At the rev-vdW-DF2//r2SCAN+rVV10 level, the etch step (*O)2SiF2 + F(g) → (*O)SiF3 + *O• (F• breaking the Si-O back bond, from the Si side) on amorphous-phase SiO2, θ(F) = 4.1 nm⁻² (one Si at the site coordinated before the step to F at 1.56 and 1.58 Å and O at 1.60 and 1.61 Å, 1.45 nm² simulation cell) (remark: not checked against measurements; one patch of a glass that a learned potential made; one site of one small amorphous model; the surface is metastable, as it has a lower form) shows an E_ads before reaction (negative = bound) of -0.15 eV and an E(product) − E(separated reactants) of -1.01 eV.
According to harmonic transition-state theory on RPBE//rev-vdW-DF2, the reaction OOH* → OH* + O* on W(110) (remark: the saddle is mainly another motion than the bond's breaking) has a base-10 logarithm of the forward reaction rate constant in s⁻¹ at 200 °C of 12.1, a base-10 logarithm of the forward reaction rate constant in s⁻¹ at 300 °C of 12.1, a base-10 logarithm of the forward reaction rate constant in s⁻¹ at 400 °C of 12.1 and a base-10 logarithm of the per-site reverse rate constant in s⁻¹ at 300 °C and unit coverages of -30.1.
At the r2SCAN+rVV10 level, one Ni atom on free-standing monolayer GaS with one S vacancy in the upper face (at the transition state for passing through) shows a deformation energy, E_def, of the 2D sheet of 0.88 eV.
At the r2SCAN+rVV10//rev-vdW-DF2 level, adsorbed MoO2Cl2 on Mo(111) (remark: the same calculation in rev-vdW-DF2 missed its lab check; some starts fell apart, so it may be short-lived) shows an adsorption energy E_ads (negative = bound) of -6.83 eV and an E_f (vs. Mo(s), HCl(g), H2O(g), H2(g)) of -7.15 eV.